Relaxed structures from a DFT study of these cases:
- N on O's site with added F near the interface of amorphous SiO2 on amorphous InGaZnO4
- N on O's site near the interface of amorphous SiO2 on amorphous InGaZnO4

They can include metastable forms and reference structures, such as a clean host or a free molecule. Learned potentials proposed many of the starting structures, and made any amorphous part.

A periodic cell (FGa20In20NO149Si35Zn20, charge +4), relaxed in r2SCAN:
246
Lattice="11 0 0 0 11 0 0 0 26.3236" pbc="T T T"
Si 9.375 10.131 0.064
O 7.687 9.999 0.243
O 4.735 10.258 0.187
O 9.872 0.585 0.4
Zn 8.889 2.139 0.447
Zn 0.569 5.791 0.369
O 6.757 1.905 0.464
O 4.689 3.782 0.599
O 1.624 7.49 0.561
Ga 6.3 0.159 0.738
O 2.152 2.494 0.68
O 2.106 10.395 0.846
O 9.68 6.023 0.877
In 5.507 5.791 0.976
O 10.123 9.108 1.118
O 6.726 7.482 1.199
In 8.8 7.605 1.71
Ga 0.946 8.828 1.832
Zn 3.029 3.882 1.867
O 9.092 3.33 1.97
O 1.119 4.781 2.076
In 1.886 1.051 2.167
Zn 4.481 9.492 2.526
O 6.006 10.82 2.511
Ga 10.717 3.674 2.684
O 4.239 5.465 2.675
O 2.672 8.53 2.867
Zn 7.777 2.555 3.061
O 5.92 2.854 3.142
O 10.914 7.604 3.129
O 0.692 10.35 3.136
O 0.474 2.129 3.289
O 3.156 2.587 3.406
O 8.161 8.616 3.443
O 3.476 10.97 3.424
O 6.97 5.506 3.516
Zn 0.823 5.99 3.629
Zn 3.59 7.026 3.688
Zn 7.526 10.412 3.701
Ga 5.427 4.492 3.776
O 8.528 1.045 4.004
In 5.022 1.236 4.039
Zn 6.726 7.376 3.986
O 5.068 8.293 4.243
Ga 2.17 9.907 4.171
O 10.351 4.656 4.315
In 10.578 0.699 4.53
In 9.758 8.233 4.778
O 2.309 6.198 4.945
In 8.395 4.895 5.032
Ga 2.493 2.281 5.109
O 6.368 10.992 5.251
O 1.637 0.658 5.427
O 7.186 3.28 5.536
O 4.815 4.856 5.504
O 8.076 6.918 5.596
O 9.758 10.079 5.644
O 2.046 9.05 5.739
Zn 5.198 9.494 5.78
O 4.213 2.023 5.918
O 1.776 3.656 6.147
Zn 10.832 3.799 6.107
In 7.896 1.347 6.172
O 10.041 2.01 6.151
O 10.876 7.16 6.207
Ga 3.11 5.012 6.345
Ga 1.681 7.398 6.302
Ga 5.549 3.516 6.714
Zn 6.769 6.419 6.902
O 4.089 10.306 7.087
O 9.371 4.867 7.172
In 1.978 10.567 7.263
O 6.062 8.16 7.378
O 6.151 1.879 7.532
O 2.659 6.438 7.528
Zn 9.755 10.013 7.554
Ga 4.558 0.941 7.704
Ga 9.885 6.619 7.661
O 3.899 4.007 7.8
O 6.566 4.8 7.764
O 7.819 10.735 7.985
Zn 10.497 1.826 8.123
O 9.024 8.194 8.18
O 0.182 0.051 8.291
O 8.615 2.211 8.351
N 4.836 7.552 8.396
Ga 7.382 9.015 8.45
O 2.802 1.303 8.502
O 1.628 8.842 8.478
Ga 2.507 3.148 8.592
Ga 7.984 3.944 8.577
O 0.659 3.32 8.855
O 0.144 6.246 8.976
O 4.393 8.374 9.024
Ga 7.097 1.209 9.163
In 1.983 7.081 9.457
O 5.205 0.648 9.563
Ga 10.719 4.639 9.761
O 6.843 3.034 9.924
O 8.884 4.954 9.889
Zn 0.632 9.627 9.869
O 6.902 8.838 10.198
O 3.293 3.249 10.405
Zn 5.192 3.806 10.502
F 3.485 6.203 10.689
In 3.069 1.107 10.776
O 7.528 0.393 10.935
O 6.111 5.65 10.857
O 10.28 10.386 10.868
In 5.534 10.215 11.061
O 1.366 8.116 11.229
O 3.396 10.132 11.161
Ga 7.909 5.701 11.333
O 9.705 2.491 11.354
O 0.457 4.931 11.43
In 8.557 9.407 11.428
Zn 1.964 3.736 11.738
Ga 10.576 0.955 11.849
O 1.267 1.714 11.794
In 7.702 2.368 11.781
Ga 4.937 6.507 11.923
O 8.822 7.229 11.851
O 5.665 2.579 12.31
O 4.946 8.293 12.27
In 0.362 6.83 12.544
Zn 10.098 3.942 12.661
O 7.909 4.381 12.668
In 2.755 8.984 12.83
O 3.473 1.334 12.963
O 5.72 0.007 13.159
O 4.588 5.332 13.288
O 9.87 0.037 13.369
Si 5.01 1.486 13.402
O 2.359 6.781 13.424
O 7.618 9.395 13.387
O 2.296 4.08 13.607
O 10.468 8.423 13.633
O 10.239 5.571 13.765
Zn 8.617 7.675 13.827
O 1.365 10.305 13.767
Ga 5.805 8.921 13.858
O 10.76 2.605 13.995
Si 3.097 5.437 14.045
In 1.798 1.912 14.082
O 8.127 2.038 14.14
Si 10.833 9.926 14.133
Zn 7.795 0.143 14.182
In 6.29 3.897 14.153
O 6.583 7.324 14.44
O 4.09 9.115 14.623
O 5.294 2.195 14.791
Si 9.481 2.483 14.999
Si 9.842 5.41 15.329
O 9.159 3.968 15.559
O 3.385 5.578 15.614
O 8.695 6.572 15.588
O 10.359 9.988 15.691
O 6.514 5.014 15.772
Si 7.024 6.503 15.791
O 2.083 1.982 16.037
O 9.832 1.499 16.211
O 0.158 5.628 16.186
Si 4.082 9.646 16.193
O 5.476 10.503 16.192
O 7.926 10.807 16.387
O 2.778 10.498 16.529
Si 9.552 10.976 16.684
O 4.412 3.651 17.076
Si 3.588 5.023 17.134
O 6.628 7.302 17.111
Si 2.463 0.965 17.21
O 4.269 8.45 17.23
Si 6.531 0.133 17.259
O 6.309 1.715 17.447
Si 0.624 5.474 17.73
O 2.108 4.836 17.766
Si 4.968 2.47 18.015
O 4.455 6.04 18.049
Si 5.264 7.425 17.998
O 3.795 1.353 18.06
O 9.898 10.73 18.214
O 1.248 0.85 18.252
O 0.627 6.983 18.305
O 10.55 4.547 18.497
O 6.518 10.396 18.683
Si 10.895 0.693 19.1
O 10.061 2.065 19.268
O 5.788 7.994 19.418
O 5.357 3.067 19.464
O 2.644 8.081 19.636
Si 10.32 3.572 19.773
Si 1.188 7.38 19.761
Si 5.912 9.546 19.934
O 4.386 9.943 20.305
O 0.233 0.047 20.52
O 3.122 3.998 20.455
O 0.2 8.418 20.504
O 1.341 6.023 20.609
O 0.652 3.514 20.671
Si 4.699 3.844 20.713
O 9.079 4.118 20.676
O 5.265 5.356 20.893
Si 3.362 8.834 20.887
Si 1.773 4.561 21.117
O 6.761 9.755 21.275
Si 0.636 9.734 21.358
O 2.216 9.627 21.702
O 4.073 7.679 21.794
O 4.939 3.01 22.073
Si 5.026 6.408 22.1
Si 8.814 3.956 22.262
O 7.525 3.042 22.54
O 6.491 6.955 22.463
O 1.931 4.696 22.719
O 8.914 8.033 22.831
O 10.877 9.789 22.761
Si 6.785 10.37 22.795
O 6.084 0.823 22.861
O 10.178 3.385 22.913
Si 6.108 2.417 23.009
O 8.565 5.391 23.054
O 8.37 10.616 23.087
Si 7.88 6.875 23.232
O 4.387 5.565 23.361
Si 9.453 9.466 23.392
Si 2.954 5.016 23.912
O 6.127 9.403 23.898
Si 10.612 3.384 24.471
O 5.794 2.835 24.553
O 0.77 2.289 24.741
O 3.023 3.632 24.776
O 2.408 6.26 24.835
O 7.63 6.923 24.854
O 9.676 9.402 24.986
O 3.015 0.864 25.145
O 10.956 4.866 25.075
O 2.883 9.041 25.097
O 9.156 3.138 25.201
Si 2.263 2.319 25.381
In 8.759 5.216 25.558
In 6.251 8.425 25.648
Si 2.829 7.537 25.747
Si 3.162 10.43 25.914
Si 5.979 3.215 26.102
O 4.384 7.275 26.242
O 6.934 4.536 26.313

A periodic cell (FGa20In20NO149Si35Zn20, charge +4), relaxed in r2SCAN:
246
Lattice="11 0 0 0 11 0 0 0 26.3236" pbc="T T T"
Si 9.391 10.126 0.12
O 7.722 10.012 0.281
O 4.694 10.239 0.304
O 6.746 1.866 0.408
Zn 0.615 5.675 0.411
O 9.91 0.594 0.618
Zn 8.773 2.199 0.639
O 4.621 3.68 0.627
O 1.7 7.396 0.599
O 2.003 2.377 0.657
O 1.961 10.301 0.749
Ga 6.295 0.151 0.78
In 5.45 5.703 0.933
O 9.707 5.937 0.857
O 10.182 9.074 1.089
O 6.806 7.346 1.343
In 0.845 0.843 1.581
In 8.987 7.52 1.812
Zn 2.908 3.586 1.939
Ga 1.04 8.706 1.896
O 1.139 4.743 2.137
O 9.098 3.299 2.175
O 6.157 10.812 2.549
Zn 4.493 9.654 2.579
O 4.451 5.659 2.736
Ga 10.75 3.679 2.84
O 2.705 8.665 2.861
O 10.957 7.517 3.094
O 0.565 2.074 3.231
O 5.989 2.885 3.155
O 0.67 10.305 3.164
O 3.581 0.22 3.423
Zn 6.564 7.366 3.436
Zn 7.872 2.581 3.456
O 8.238 8.471 3.523
Zn 3.636 7.169 3.698
O 3.391 3.299 3.786
Zn 0.911 5.955 3.778
Zn 7.615 10.274 3.78
Ga 5.221 4.401 3.882
O 8.666 0.876 4.052
In 5.278 1.186 4.104
O 5.111 8.423 4.126
Ga 2.288 10.14 4.139
O 6.826 5.617 4.269
O 10.514 4.579 4.496
In 10.698 0.681 4.635
In 9.883 8.186 4.85
O 2.425 6.308 4.968
Ga 2.715 2.269 5.135
O 6.449 10.873 5.311
O 1.772 0.694 5.446
O 7.434 3.018 5.411
In 8.546 4.778 5.405
O 4.846 4.774 5.702
O 2.58 9.168 5.702
O 9.975 10.023 5.763
Zn 5.25 9.392 5.917
O 4.365 1.873 5.972
O 8.658 6.811 5.974
Ga 3.13 5.111 6.238
Zn 6.592 6.441 6.206
O 0.191 7.266 6.221
In 8.062 1.145 6.261
O 10.212 1.936 6.251
Zn 0.049 3.706 6.325
O 2.043 3.578 6.427
Ga 1.94 7.64 6.533
Ga 5.727 3.476 6.814
O 6.224 8.105 7.003
O 9.685 4.729 7.345
In 2.178 10.572 7.304
O 6.992 4.776 7.35
O 6.372 1.821 7.538
Ga 9.936 6.675 7.501
O 2.872 6.356 7.566
O 4.389 10.204 7.639
Zn 9.954 9.919 7.707
Ga 4.678 1.061 7.772
O 7.992 10.709 7.958
O 4.33 3.641 8.148
Ga 7.445 8.898 8.079
Zn 10.614 1.73 8.246
O 9.154 8.215 8.314
O 1.78 8.696 8.277
O 2.846 1.285 8.421
Ga 2.553 3.133 8.446
O 0.397 10.982 8.399
O 8.777 2.213 8.46
Ga 8.137 3.966 8.575
O 0.718 3.305 8.835
O 5.449 6.178 8.859
O 0.189 6.284 8.885
Ga 7.304 1.204 9.22
In 2.019 6.992 9.446
O 5.276 0.874 9.665
Ga 10.765 4.684 9.657
N 5.323 6.876 9.719
O 6.726 8.974 9.819
In 4.834 9.818 9.844
O 6.918 3.174 9.881
O 8.929 5.012 9.929
Zn 0.868 9.651 9.943
Zn 5.058 3.11 10.087
O 3.137 3.129 10.378
F 3.285 5.905 10.672
O 2.933 10.09 10.683
In 2.769 1.133 10.825
O 10.252 10.269 10.795
O 7.82 0.587 10.928
O 6.22 6.295 11.064
In 8.336 9.505 11.145
O 1.351 8.098 11.165
O 0.549 5.024 11.319
O 9.711 2.605 11.413
Ga 8.036 5.791 11.36
Zn 2.375 4.315 11.621
Ga 10.334 0.887 11.714
In 7.695 2.588 11.806
O 8.947 7.352 11.758
O 1.058 1.543 11.904
O 4.699 8.513 12.139
O 5.6 2.536 12.216
In 0.178 6.904 12.418
Zn 10.646 3.827 12.639
Ga 5.257 6.783 12.556
O 7.572 4.584 12.66
In 2.63 8.964 12.785
O 3.451 1.083 12.859
O 4.407 5.344 13.243
O 7.534 9.396 13.18
O 9.78 0.043 13.345
Si 4.935 1.515 13.342
O 5.849 0.172 13.439
O 2.189 6.828 13.412
O 2.161 4.123 13.523
O 10.182 5.526 13.649
Ga 5.65 9.329 13.617
Zn 8.626 7.896 13.692
O 10.501 8.442 13.733
O 1.314 10.344 13.757
Zn 7.807 0.209 14.001
In 1.716 1.776 13.971
Si 2.921 5.488 14.026
O 8.034 2.145 14.081
O 10.718 2.633 14.14
In 6.087 3.934 14.096
O 6.212 7.383 14.124
Si 10.777 9.986 14.139
O 3.984 9.244 14.549
O 4.927 2.376 14.682
Si 9.347 2.588 14.999
Si 9.655 5.493 15.181
O 8.451 6.676 15.252
O 8.963 4.082 15.507
Si 6.781 6.627 15.516
O 3.239 5.642 15.58
O 6.29 5.148 15.65
O 10.298 10.14 15.688
O 2.048 2.043 15.909
Si 3.933 9.714 16.138
O 10.864 5.774 16.183
O 5.327 10.54 16.249
O 9.591 1.624 16.26
O 7.809 10.813 16.385
O 2.625 10.563 16.483
Si 9.417 0.072 16.678
O 6.41 7.505 16.797
Si 2.352 1.052 17.122
O 4.272 3.719 17.072
Si 3.452 5.091 17.096
Si 6.426 0.184 17.241
O 4.03 8.489 17.161
O 6.185 1.777 17.364
O 1.948 4.932 17.69
Si 0.442 5.534 17.681
Si 5.132 7.517 17.837
O 3.668 1.409 18.016
Si 4.848 2.515 17.964
O 4.376 6.105 17.968
O 1.103 1.017 18.137
O 9.8 10.799 18.204
O 0.471 7.012 18.329
O 10.445 4.559 18.5
O 6.44 10.53 18.717
Si 10.822 0.753 19.061
O 5.753 8.058 19.235
O 9.957 2.089 19.344
O 5.265 3.079 19.425
O 2.558 8.028 19.643
Si 10.253 3.603 19.794
Si 1.074 7.385 19.768
Si 5.837 9.567 19.879
O 4.3 9.909 20.26
O 0.289 0.073 20.434
O 3.084 4.125 20.436
O 0.114 8.454 20.5
O 0.606 3.53 20.669
Si 4.654 3.868 20.682
O 9.041 4.167 20.742
O 1.196 6.05 20.66
O 5.308 5.343 20.899
Si 3.307 8.79 20.867
Si 1.708 4.598 21.114
O 6.636 9.684 21.278
Si 0.607 9.768 21.315
O 2.172 9.578 21.707
O 4.077 7.654 21.76
O 4.864 2.997 22.033
Si 5.026 6.388 22.101
Si 8.756 3.95 22.312
O 6.479 6.94 22.537
O 7.44 3.07 22.583
O 1.887 4.677 22.721
O 10.822 9.877 22.704
O 6.012 0.803 22.815
Si 6.71 10.344 22.779
O 8.913 8.047 22.948
Si 6.018 2.397 22.983
O 10.088 3.319 22.975
O 8.299 10.621 23.017
O 8.549 5.383 23.16
O 4.36 5.525 23.34
Si 7.867 6.885 23.309
Si 9.427 9.54 23.378
Si 2.93 4.976 23.897
O 6.129 9.421 23.973
O 5.676 2.776 24.538
Si 10.586 3.293 24.511
O 0.747 2.174 24.71
O 2.977 3.589 24.771
O 2.425 6.214 24.849
O 7.625 6.925 24.939
O 9.721 9.634 24.968
O 10.973 4.765 25.103
O 2.941 8.987 25.111
O 3.025 0.817 25.159
O 9.172 3.037 25.322
Si 2.241 2.262 25.355
In 8.746 5.153 25.562
In 6.278 8.401 25.72
Si 2.869 7.483 25.754
Si 3.146 10.384 25.938
Si 5.904 3.15 26.081
O 4.45 7.233 26.206
O 6.87 4.476 26.258

A periodic cell (FGa20In20NO149Si35Zn20), relaxed in r2SCAN:
246
Lattice="11 0 0 0 11 0 0 0 26.3236" pbc="T T T"
O 4.752 10.288 0.048
Si 9.316 10.073 0.111
O 7.625 9.967 0.162
O 6.724 1.888 0.402
O 9.767 0.542 0.454
O 1.53 7.473 0.499
Zn 8.836 2.139 0.605
O 4.644 3.748 0.565
Zn 0.446 5.771 0.582
Ga 6.28 0.153 0.716
O 2.155 2.513 0.705
O 2.093 10.441 0.78
In 5.4 5.794 0.926
O 9.539 6.01 0.984
O 6.638 7.467 1.153
O 9.983 9.02 1.179
In 8.628 7.548 1.91
Ga 0.892 8.693 1.896
Zn 2.98 3.876 1.967
In 1.87 1.004 2.164
O 9.009 3.228 2.178
O 1.042 4.723 2.193
O 6.057 10.774 2.475
O 4.28 5.395 2.662
Zn 4.614 9.361 2.661
Ga 10.66 3.604 2.845
O 2.691 8.441 2.8
O 5.986 2.835 3.139
O 10.931 7.453 3.078
O 0.71 10.228 3.108
O 0.408 1.997 3.286
O 3.506 10.918 3.265
O 3.116 2.517 3.409
Zn 7.838 2.463 3.475
Zn 3.646 6.983 3.72
O 8.155 8.537 3.679
Ga 5.53 4.495 3.77
O 6.989 5.62 3.891
Zn 0.765 5.884 3.92
Zn 7.385 10.273 3.857
In 5.011 1.198 3.971
Ga 2.24 9.848 4.102
O 8.539 0.807 4.235
O 5.126 8.205 4.213
O 10.319 4.506 4.482
In 10.623 0.592 4.635
In 9.956 8.172 4.79
O 2.403 6.132 4.924
Zn 6.82 7.396 4.854
Ga 2.533 2.205 5.147
O 1.735 0.543 5.331
In 8.364 4.91 5.348
O 6.133 10.881 5.256
O 4.739 4.564 5.426
O 7.256 3.119 5.568
O 2.661 9.015 5.649
O 8.592 6.928 5.835
O 10.587 9.828 5.775
O 4.244 1.88 5.878
Zn 5.013 9.31 5.923
O 0.207 6.971 6.067
O 1.791 3.574 6.159
O 10.095 1.81 6.319
Zn 10.823 3.616 6.308
Ga 3.122 4.934 6.275
In 7.897 1.203 6.362
Ga 1.937 7.503 6.425
Ga 5.577 3.46 6.711
O 6.175 7.919 6.893
In 1.92 10.45 7.19
O 9.39 4.73 7.257
O 3.226 6.465 7.343
Ga 9.979 6.581 7.45
O 8.105 10.437 7.462
Ga 4.467 0.909 7.627
O 6.084 1.794 7.599
Zn 9.977 9.793 7.634
O 4.231 10.083 7.558
O 6.476 4.875 7.671
O 3.886 3.882 7.84
Ga 7.478 8.739 7.913
Zn 5.264 6.55 8.044
O 2.692 1.214 8.062
O 1.574 8.564 8.084
O 9.197 8.068 8.258
Zn 10.334 1.627 8.355
O 8.451 2.201 8.427
Ga 2.388 2.948 8.507
O 0.281 10.931 8.475
Ga 7.905 4.024 8.58
O 0.349 6.081 8.681
O 0.552 3.195 8.789
In 2.215 6.972 9.315
Ga 6.783 1.439 9.375
O 4.382 7.539 9.575
O 6.847 9.022 9.637
O 5.012 0.644 9.664
Ga 10.759 4.658 9.655
In 4.754 9.557 9.688
O 6.609 3.258 9.926
Zn 4.883 4.146 9.947
O 8.917 4.894 9.889
Zn 0.886 9.682 10.023
O 3.202 2.835 10.218
N 3.186 5.231 10.238
O 6.273 5.935 10.622
O 7.619 0.676 10.822
O 2.846 10.06 10.778
In 8.353 9.661 10.925
O 10.3 10.401 10.904
O 1.29 8.022 11.039
In 3.238 1.031 11.1
Ga 7.984 5.796 11.262
O 9.744 2.509 11.439
O 0.418 4.955 11.359
F 3.159 6.349 11.402
Ga 5.013 6.904 11.429
Zn 2.164 3.993 11.469
O 8.957 7.293 11.692
In 7.704 2.592 11.801
Ga 10.623 0.95 11.885
O 1.325 1.694 11.991
O 4.846 8.624 12.088
O 5.694 2.53 12.384
In 0.159 6.917 12.378
O 7.764 4.561 12.634
Zn 10.343 3.915 12.652
In 2.714 8.914 12.759
O 7.628 9.539 12.88
O 3.619 1.131 13.178
O 4.66 5.774 13.157
O 2.496 4.216 13.395
O 9.982 0.116 13.467
O 2.189 6.932 13.533
Si 5.132 1.583 13.613
Zn 8.539 7.923 13.566
Ga 5.809 9.28 13.599
O 5.978 0.195 13.727
O 10.222 5.573 13.707
O 10.42 8.429 13.701
Zn 7.97 0.234 13.822
O 1.401 10.174 13.751
In 6.042 4.262 13.929
Si 3.159 5.652 13.899
In 1.913 2.164 14.034
O 8.228 2.13 14.068
O 10.851 2.762 14.154
Si 10.872 9.913 14.163
O 6.69 7.789 14.416
O 4.113 9.241 14.54
O 5.152 2.602 14.836
Si 9.481 2.59 15.019
Si 9.771 5.502 15.256
O 3.431 5.596 15.497
O 8.684 6.704 15.51
O 9.103 4.067 15.592
O 6.404 5.343 15.579
Si 7.03 6.783 15.666
O 10.413 10.046 15.732
O 2.129 2.105 16.012
Si 4.062 9.728 16.102
O 9.766 1.575 16.243
O 0.078 5.709 16.162
O 5.411 10.598 16.307
O 2.759 10.587 16.486
O 7.934 10.787 16.477
Si 9.544 0.03 16.671
Si 3.612 5.118 17.033
O 4.442 3.76 17.117
O 6.63 7.486 17.06
O 4.183 8.506 17.14
Si 2.492 1.058 17.154
Si 6.547 0.192 17.265
O 6.351 1.79 17.422
O 2.119 4.95 17.667
Si 0.612 5.532 17.662
Si 5.239 7.542 17.894
O 3.819 1.433 18.028
Si 5.004 2.535 17.97
O 4.457 6.142 17.972
O 1.29 0.971 18.233
O 9.953 10.779 18.204
O 0.605 7.024 18.3
O 10.604 4.579 18.509
O 6.499 10.536 18.747
Si 10.944 0.738 19.065
O 10.087 2.092 19.3
O 5.72 8.094 19.351
O 5.401 3.083 19.451
O 2.631 8.143 19.63
Si 1.189 7.409 19.74
Si 10.35 3.603 19.771
Si 5.886 9.618 19.921
O 3.135 3.998 20.41
O 4.369 9.998 20.372
O 0.306 0.061 20.478
O 0.194 8.42 20.517
O 1.385 6.05 20.582
O 0.663 3.54 20.698
Si 4.714 3.852 20.676
O 9.117 4.139 20.702
O 5.256 5.371 20.876
Si 3.356 8.857 20.898
Si 1.804 4.584 21.085
Si 0.63 9.751 21.349
O 6.759 9.768 21.265
O 2.199 9.61 21.741
O 4.068 7.682 21.779
O 4.95 3.019 22.042
Si 5.03 6.418 22.086
Si 8.824 3.97 22.284
O 6.505 6.963 22.416
O 7.533 3.043 22.528
O 1.967 4.711 22.68
O 10.833 9.842 22.729
Si 6.76 10.363 22.791
O 6.078 0.83 22.861
O 8.919 8.041 22.859
Si 6.106 2.429 22.996
O 10.156 3.41 23.004
O 8.551 5.408 23.049
O 8.335 10.607 23.131
Si 7.867 6.888 23.236
O 4.406 5.577 23.355
Si 9.447 9.48 23.426
O 6.08 9.363 23.841
Si 2.95 5.058 23.896
O 5.779 2.876 24.52
Si 10.576 3.419 24.574
O 2.368 6.337 24.718
O 0.753 2.337 24.796
O 2.989 3.691 24.78
O 7.579 6.928 24.841
O 9.721 9.419 25.007
O 3.01 0.92 25.108
O 2.834 9.076 25.065
O 10.91 4.911 25.168
O 9.144 3.145 25.329
Si 2.26 2.364 25.412
In 8.706 5.248 25.621
In 6.178 8.449 25.642
Si 2.745 7.568 25.704
Si 3.152 10.47 25.88
Si 5.948 3.207 26.092
O 4.296 7.278 26.198
O 6.878 4.546 26.311

A periodic cell (FGa20In20NO149Si35Zn20, charge +3, net moment 1 μB), relaxed in r2SCAN:
246
Lattice="11 0 0 0 11 0 0 0 26.3236" pbc="T T T"
Si 9.382 10.118 0.118
O 7.717 10.038 0.261
O 4.698 10.238 0.268
O 6.743 1.865 0.401
Zn 0.601 5.7 0.418
O 9.92 0.585 0.591
Zn 8.766 2.17 0.612
O 4.635 3.696 0.619
O 1.679 7.406 0.574
O 2.02 2.391 0.658
O 1.962 10.31 0.73
Ga 6.277 0.152 0.784
O 9.696 5.945 0.87
In 5.488 5.725 0.977
O 10.145 9.054 1.092
O 6.789 7.4 1.297
In 0.853 0.857 1.565
In 8.926 7.513 1.82
Zn 2.9 3.672 1.916
Ga 0.998 8.693 1.896
O 9.061 3.296 2.131
O 1.108 4.759 2.131
O 6.125 10.782 2.542
Zn 4.487 9.593 2.579
O 4.309 5.605 2.665
Ga 10.708 3.69 2.793
O 2.677 8.636 2.841
O 5.953 2.82 3.127
O 10.912 7.516 3.106
O 0.621 10.323 3.104
O 0.519 2.091 3.201
O 3.566 0.145 3.409
Zn 7.813 2.586 3.403
O 8.186 8.492 3.529
Zn 6.575 7.308 3.589
O 3.392 3.249 3.73
Zn 3.569 7.114 3.7
Ga 5.189 4.379 3.79
O 6.907 5.439 3.766
Zn 0.868 5.949 3.81
Zn 7.612 10.324 3.76
O 8.64 0.941 4.042
In 5.19 1.184 4.108
O 5.08 8.357 4.13
Ga 2.219 10.132 4.093
O 10.425 4.583 4.441
In 10.667 0.709 4.625
In 9.813 8.192 4.857
O 2.395 6.25 4.989
Ga 2.647 2.35 5.131
In 8.426 4.846 5.189
O 6.456 10.932 5.283
O 1.736 0.752 5.389
O 7.314 3.092 5.485
O 4.903 4.878 5.595
O 2.107 9.143 5.615
O 9.913 10.039 5.732
Zn 5.286 9.403 5.826
O 8.443 6.801 5.925
O 4.334 2.013 5.955
O 0.04 7.098 6.151
In 8.01 1.194 6.273
O 10.135 1.949 6.25
Zn 10.945 3.742 6.289
O 1.939 3.625 6.377
Ga 3.208 5.084 6.368
Ga 1.783 7.566 6.446
Ga 5.642 3.448 6.701
Zn 6.604 6.449 6.715
O 6.219 8.224 7.066
O 9.478 4.713 7.243
O 4.161 10.256 7.158
In 2.061 10.57 7.229
O 2.793 6.45 7.525
Ga 9.843 6.597 7.499
O 6.229 1.82 7.56
O 6.708 4.781 7.59
Ga 4.617 0.916 7.723
Zn 9.95 9.911 7.673
O 4.087 4.007 7.963
O 7.945 10.719 7.96
O 9.151 8.195 8.242
Ga 7.444 8.933 8.195
Zn 10.516 1.756 8.261
O 1.579 8.722 8.259
O 0.336 0.037 8.373
O 2.863 1.306 8.427
O 8.651 2.186 8.453
Ga 2.503 3.13 8.467
Ga 8.042 3.937 8.554
O 0.667 3.289 8.846
O 0.146 6.197 8.84
O 5.131 6.908 9.018
Ga 7.148 1.14 9.188
N 4.377 7.708 9.302
In 1.959 7.009 9.406
O 5.236 0.585 9.581
Ga 10.727 4.644 9.704
O 6.73 3.159 9.837
Zn 5.044 4.076 9.878
O 8.891 4.935 9.894
Zn 0.886 9.671 9.922
O 6.911 8.873 9.979
O 3.271 3.209 10.333
In 5.063 9.72 10.413
F 3.175 5.806 10.63
In 3.045 1.187 10.828
O 10.336 10.33 10.834
O 7.684 0.514 10.897
O 3.034 10.114 10.902
O 6.175 5.865 11.01
O 1.355 8.092 11.146
In 8.476 9.512 11.23
Ga 7.99 5.729 11.332
O 9.712 2.515 11.353
O 0.438 4.971 11.382
In 7.667 2.53 11.623
Zn 2.232 4.182 11.607
Ga 10.535 0.93 11.768
O 1.23 1.645 11.849
O 8.947 7.273 11.774
O 4.828 8.407 12.161
Ga 5.355 6.606 12.444
In 0.23 6.878 12.426
O 5.78 2.554 12.476
Zn 10.203 3.92 12.651
O 7.976 4.414 12.675
In 2.654 8.953 12.799
O 3.535 1.219 12.928
O 4.435 5.333 13.278
O 7.636 9.371 13.267
O 5.857 0.062 13.367
O 9.856 0.079 13.351
O 2.22 6.847 13.418
Si 5.03 1.474 13.476
O 2.19 4.148 13.534
Zn 8.683 7.797 13.704
O 10.522 8.456 13.681
Ga 5.753 9.204 13.682
O 1.362 10.33 13.75
O 10.257 5.588 13.759
In 1.789 1.985 13.943
Zn 7.85 0.202 13.97
Si 2.981 5.504 14.014
O 10.728 2.673 14.085
O 6.321 7.288 14.063
Si 10.83 9.983 14.129
O 8.095 2.092 14.273
In 6.474 3.659 14.272
O 4.069 9.184 14.566
O 5.116 2.202 14.886
Si 9.465 2.558 15.08
Si 9.717 5.497 15.268
O 8.49 6.645 15.338
Si 6.813 6.571 15.496
O 9.051 4.058 15.584
O 6.339 5.087 15.636
O 3.226 5.653 15.595
O 10.338 10.092 15.682
O 2.044 2.086 15.919
Si 4.004 9.724 16.132
O 9.785 1.59 16.317
O 10.922 5.785 16.259
O 5.42 10.519 16.256
O 2.705 10.604 16.416
O 7.896 10.841 16.443
Si 9.512 0.038 16.701
O 6.381 7.483 16.736
Si 2.406 1.07 17.092
O 4.322 3.735 17.076
Si 3.481 5.095 17.094
O 4.05 8.534 17.205
Si 6.496 0.194 17.259
O 6.26 1.786 17.405
O 1.999 4.923 17.743
Si 0.497 5.524 17.743
Si 5.15 7.525 17.826
O 3.729 1.413 17.985
Si 4.901 2.523 17.955
O 4.394 6.118 17.97
O 1.194 0.984 18.151
O 9.907 10.741 18.222
O 0.5 7.001 18.392
O 10.493 4.534 18.534
O 6.482 10.536 18.735
Si 10.91 0.721 19.068
O 5.809 8.054 19.214
O 10.026 2.049 19.344
O 5.296 3.083 19.426
O 2.59 8.014 19.685
Si 10.296 3.562 19.812
Si 1.108 7.374 19.825
Si 5.879 9.556 19.877
O 4.34 9.891 20.266
O 3.112 4.117 20.447
O 0.374 0.065 20.456
O 0.157 8.447 20.561
O 0.643 3.502 20.696
Si 4.682 3.861 20.686
O 9.067 4.119 20.737
O 1.222 6.033 20.706
O 5.336 5.335 20.907
Si 3.352 8.782 20.895
Si 1.74 4.576 21.138
O 6.676 9.671 21.276
Si 0.662 9.768 21.356
O 2.227 9.572 21.749
O 4.122 7.646 21.782
O 4.891 2.982 22.031
Si 5.065 6.375 22.114
Si 8.781 3.938 22.312
O 6.52 6.93 22.527
O 7.463 3.063 22.587
O 1.923 4.649 22.74
O 10.862 9.895 22.734
O 6.043 0.793 22.816
Si 6.744 10.334 22.777
O 8.953 8.045 22.926
Si 6.043 2.388 22.989
O 10.115 3.313 22.974
O 8.332 10.617 23.009
O 8.584 5.38 23.134
O 4.396 5.514 23.35
Si 7.91 6.881 23.3
Si 9.456 9.534 23.38
Si 2.962 4.974 23.913
O 6.162 9.4 23.956
O 5.694 2.776 24.535
Si 10.601 3.301 24.515
O 0.766 2.189 24.71
O 3.007 3.59 24.785
O 2.438 6.221 24.832
O 7.664 6.926 24.923
O 9.725 9.609 24.971
O 3.032 0.821 25.145
O 10.975 4.776 25.106
O 2.941 8.987 25.097
O 9.183 3.038 25.311
Si 2.259 2.267 25.361
In 8.752 5.151 25.577
In 6.282 8.398 25.716
Si 2.872 7.486 25.753
Si 3.147 10.385 25.925
Si 5.91 3.161 26.081
O 6.876 4.487 26.248
O 4.446 7.228 26.206
